reactant complex of the gas-phase oxidative addition Cu(acac) + Si2H6 → Cu(SiH3)2(acac), singlet; acac: acetylacetonate / ωB97X-D3(BJ) / Si-Si distance (bond that the reaction breaks): 2.34 Å / Si-Si Mayer bond order (bond that the reaction breaks): 0.89 / Cu-Si distance (shorter bond that the reaction forms): 2.34 Å / Cu-Si Mayer bond order (shorter bond that the reaction forms): 0.53 / Cu-Si distance (longer bond that the reaction forms): 2.90 Å / Cu-Si Mayer bond order (longer bond that the reaction forms): 0.10
beta-Ga2O3 [C2/m], Be on Ga's site next to Sn on Ga's site, charge 0, at a 4-fold site of Ga and a 6-fold site of Ga, Cs symmetry / HSE06 at r2SCAN's lattice / mean distance from Be to 3 O neighbours (for the defect's Be): 1.641 Å
Mg3CdTe4 [P-43m], In on Cd's site, an ordered alloy / r2SCAN+rVV10 (remark: this charge state isn't settled) / Bader charge of the In atom (defect charge +1): 0.89 e / Bader charge of the In atom (defect charge -1): 0.30 e
pristine Ir(111), band of the bend of CH bonded to two C and Pt (the 4th highest in wavenumber of 4 such; one mode per cell) at the reacting site after the step Pt(MeCp)Me3 → C9H15Pt* + H* (Pt(MeCp)Me3 dissociates at a C-H bond of the ring's methyl), lateral cell size 1.0 nm² / rev-vdW-DF2 (remark: not checked against measurements; the product may have lower forms) / infrared intensity (per cell, field normal to the surface): 3.0 km/mol
monoclinic P21/c HfO2 co-doped with Sc (6.25%) and P (6.25%) on the cation sublattice, unstressed, disorder represented by a single Hf28Sc2P2O64 quasirandom cell / PBEsol (remark: not checked against measurements) / shortest edge of the pseudocubic cell: 5.132 Å / middle edge of the pseudocubic cell: 5.139 Å / longest edge of the pseudocubic cell: 5.325 Å
TiAlN2 [I41/amd], interstitial B, most stable site, B next to 3 N and 1 Al / r2SCAN (remark: rough, from a coarse k-mesh) / relaxation volume: 10.2 Å³
a shorted capacitor of wurtzite AlN (0001) between Pt(111) electrodes, 8 cation planes thick, fcc Pt strained to fit the film, single domain, with 1/3 O added for each outermost cation at its top interface, at the bottom electrode / TASK on r2SCAN+rVV10 geometries (remark: the same calculation in r2SCAN+rVV10 missed its lab check; an electrode reconstructed; an interface reacted; includes any change in the interface's bonding) / change in the electron barrier on polarization switching (pointing away from the electrode minus toward it): -0.03 eV
bare Al(111) surface, O atom (bonded to C, and to Al of the surface) of intact adsorbed hexafluoroacetylacetone (enol), θ = 0.91 nm⁻² / r2SCAN ΔSCF on r2SCAN+rVV10 geometries (remark: its lab check passed, but had no case like this) / core-level O 1s binding energy (from the Fermi level, calibrated to one measured line): 531.61 eV
amorphous 3:1:1 indium-gallium-zinc oxide, In atom (bonded to 6 O at 2.09 to 2.49 Å), pristine structure from quench run 5 / r2SCAN (remark: such values missed their lab check, which had only other elements; a learned potential made the glass) / quadrupole coupling C_Q of ¹¹⁵In: 244 MHz / field-gradient asymmetry η: 0.61
amorphous gallium-zinc oxide (5:1 Ga:Zn), O atom (bonded to 3 Ga; 3.52 Å from the defect) at an O vacancy holding one H (charge -1; as H on metal; the missing O was bonded to 2 Ga and 2 Zn; nearest metals Zn at 1.6 Å, Ga at 1.8 Å, Ga at 2.1 Å, Zn at 2.2 Å and Ga at 3.2 Å) / r2SCAN (remark: such values missed their lab check; a learned potential made the glass; metals trap two of the electrons) / quadrupole coupling C_Q of ¹⁷O: 5.60 MHz / field-gradient asymmetry η: 0.62
aqueous oxidation of the Si-Si bond of SiH(OSiH3)(SiH3)-SiH3 (a cluster model of silicon's native oxide) by peracetic acid with HF, 3 extra explicit H2O, preassociated etchant at 1 mol/L, multistep oxidation / PBE0-D3(BJ)/SMD//B3LYP-D4 (remark: this method missed its lab check; the change with temperature is unreliable) / log10 of the Eyring rate per bond in s⁻¹ (80 °C, 1 mol/L of preassociated etchant): -1.0
amorphous In-Zn oxide (In:Zn = 1:1), O atom (neighbours Zn at 1.91 Å (which has 4 O), Zn at 1.91 Å (4 O), In at 2.11 Å (5 O); 3.05 Å from the defect) at interstitial H (charge -1; as H on metal; nearest metals Zn at 1.6 Å, Zn at 1.7 Å, In at 3.3 Å, Zn at 3.5 Å and In at 3.6 Å) / HSE06 on r2SCAN geometries (remark: such values missed their lab check; a learned potential made the glass; usually not the lowest form at this charge) / quadrupole coupling C_Q of ¹⁷O: 4.76 MHz / field-gradient asymmetry η: 0.49